Computed values

Formula & Symmetry & Functional & Result \\
\hline
magnesium hexafluorogermanate & R-3 & r2SCAN & calculated density 3.68 g cm⁻³; formation energy with respect to competing phases -120 meV/atom; cohesion energy 4.50 eV per atom \\
MgNi2Ge & Fm-3m & PBEsol & calculated density 7.18 g cm⁻³; formation energy with respect to competing phases 105 meV/atom; D(E_F) 0.52 per eV per atom \\
Fe2Sb4O(CO2)4F24 & C2 & r2SCAN+U+rVV10 & calculated density 3.11 g cm⁻³; formation energy with respect to competing phases 36 meV/atom \\
Sn2Sb2Se5 & P-3m1 & r2SCAN & calculated density 5.80 g cm⁻³; formation energy with respect to competing phases 36 meV/atom; cohesion energy 3.02 eV per atom \\
Sr3MoO6 & P1 & r2SCAN & calculated density 5.31 g cm⁻³; formation energy with respect to competing phases -19 meV/atom; cohesion energy 5.68 eV per atom \\
Ag2Sc3AsTe4 & R-3m & r2SCAN+rVV10 & calculated density 5.84 g cm⁻³; formation energy with respect to competing phases 54 meV/atom; cohesion energy 4.22 eV per atom; D(E_F) 0.13 per eV per atom \\
Gd2Mn2Ni6Cu9 & R-3m & r2SCAN & calculated density 8.91 g cm⁻³; cohesion energy 4.21 eV per atom; D(E_F) 0.538 per eV per atom \\
NiGeSi2O7 & P1 & r2SCAN+U & calculated density 4.44 g cm⁻³; formation energy with respect to competing phases 70 meV/atom \\
AuSbTe & P-1 & r2SCAN+rVV10 & calculated density 9.07 g cm⁻³; formation energy with respect to competing phases 11 meV/atom; cohesion energy 3.15 eV per atom; D(E_F) 0.23 per eV per atom \\
Ca2Al3Zr14N19 & R3m & r2SCAN & calculated density 6.16 g cm⁻³; formation energy with respect to competing phases 23 meV/atom; cohesion energy 6.73 eV per atom; D(E_F) 0.11 per eV per atom \\
Pb5Te & Imm2 & r2SCAN & calculated density 9.93 g cm⁻³; cohesion energy 2.72 eV per atom; D(E_F) 0.471 per eV per atom \\
Ni3H4 & Pm-3m & r2SCAN & calculated density 6.67 g cm⁻³; cohesion energy 3.35 eV per atom; D(E_F) 0.163 per eV per atom \\
Ta3O & R-3c & r2SCAN & calculated density 15.76 g cm⁻³; formation energy with respect to competing phases 210 meV/atom; cohesion energy 7.57 eV per atom; D(E_F) 0.63 per eV per atom \\
La7Mo7O30 & R3 & r2SCAN+U & calculated density 6.07 g cm⁻³; formation energy with respect to competing phases 8 meV/atom \\
Na3Y2ScS6 & C2/m & r2SCAN & calculated density 3.07 g cm⁻³; formation energy with respect to competing phases 8 meV/atom; cohesion energy 4.86 eV per atom \\
Pr3Th4N7 & R3 & r2SCAN & calculated density 9.85 g cm⁻³; formation energy with respect to competing phases 5 meV/atom; D(E_F) 0.33 per eV per atom \\